Crystal; Symmetry; Functional; Energy of formation [eV/atom]
triclinic Ba7Ca8CuO32; P1, No. 1; PBE0; -1.80
tetragonal SnPdSrSe2S2; P4/nbm, No. 125; r²SCAN; -1.00